orthorhombic Al3 Zn1 [No. 65]
functional: r2SCAN meta-GGA
E_form: 0.0 eV per atom

YAgSnS3 [Pnma]
functional: r2SCAN meta-GGA
E_form: -1.1 eV per atom

EuYbI4 [P2/m]
functional: r²SCAN+rVV10
E_form: -1.8 eV per atom

CaNiSb2 [P4/nmm]
functional: r2SCAN meta-GGA
E_form: -0.6 eV per atom

monoclinic Cu1 Ga6 Mg2 [No. 12]
functional: r2SCAN meta-GGA
E_form: -0.1 eV per atom

monoclinic Ac2 Pm1 Rb3 Se6 [No. 12]
functional: r²SCAN+rVV10
E_form: -2.1 eV per atom

tetragonal Nb1 Ti8 [No. 139]
functional: r2SCAN meta-GGA
E_form: 0.1 eV per atom

tetragonal Ag1 Ge4 La2 Pd3 [No. 115]
functional: r2SCAN meta-GGA
E_form: -0.8 eV per atom

monoclinic Ag1 Sr8 Zn2 [No. 12]
functional: r2SCAN meta-GGA
E_form: -0.1 eV per atom

orthorhombic Cs1 Gd1 Mg1 Se3 [No. 63]
functional: r²SCAN+rVV10
E_form: -1.8 eV per atom

tetragonal Ag1 Al2 Y3 [No. 123]
functional: r2SCAN meta-GGA
E_form: -0.4 eV per atom

tetragonal Co2 Pt1 V1 [No. 123]
functional: r2SCAN meta-GGA
E_form: -0.3 eV per atom

SrCa8Ir2 [C2/m]
functional: r2SCAN meta-GGA
E_form: -0.2 eV per atom

monoclinic Ac2 Hg1 O8 Pu1 [No. 10]
functional: r2SCAN meta-GGA
E_form: -2.5 eV per atom

tetragonal Au3 Fe1 [No. 123]
functional: r2SCAN meta-GGA
E_form: 0.0 eV per atom

monoclinic Al2 Mg2 Zn1 [No. 15]
functional: r2SCAN meta-GGA
E_form: 0.0 eV per atom

trigonal Cl6 Li1 Tl1 Zr1 [No. 163]
functional: r²SCAN+rVV10
E_form: -2.0 eV per atom

trigonal F9 K3 Mg2 Ni1 [No. 164]
functional: r²SCAN+U
E_form: -3.3 eV per atom

triclinic C8H8AgN3O3 [No. 2]
functional: r²SCAN+rVV10
E_form: -0.2 eV per atom

K3La3SnS8 [R-3m]
functional: r²SCAN+rVV10
E_form: -1.8 eV per atom

tetragonal In5 Zr1 [No. 123]
functional: r2SCAN meta-GGA
E_form: -0.1 eV per atom

KAuZrSe3 [P21/m]
functional: r²SCAN+rVV10
E_form: -1.2 eV per atom

rhombohedral Al4 Ni2 Pd1 Ru1 [No. 166]
functional: r2SCAN meta-GGA
E_form: -0.7 eV per atom

monoclinic K3 S3 Si1 [No. 12]
functional: r²SCAN+rVV10
E_form: -1.4 eV per atom

monoclinic Br8 K1 Tc1 Tl2 [No. 10]
functional: r²SCAN+rVV10
E_form: -0.9 eV per atom

trigonal Ir1 La2 Pt1 [No. 164]
functional: r2SCAN meta-GGA
E_form: -1.0 eV per atom

hexagonal Ga1 Pd1 Zr1 [No. 187]
functional: r2SCAN meta-GGA
E_form: -0.8 eV per atom

monoclinic Ho1 O2 Pm1 Te1 [No. 11]
functional: r2SCAN meta-GGA
E_form: -3.3 eV per atom

monoclinic C12H11ClN2O8 [No. 15]
functional: r²SCAN+rVV10
E_form: -0.3 eV per atom

rhombohedral Cu3 Mg2 Sc2 [No. 166]
functional: r2SCAN meta-GGA
E_form: -0.1 eV per atom

monoclinic Au5 Cu2 Pd4 [No. 12]
functional: r2SCAN meta-GGA
E_form: 0.0 eV per atom

tetragonal Ga1 Pd2 Ta1 [No. 123]
functional: r2SCAN meta-GGA
E_form: -0.4 eV per atom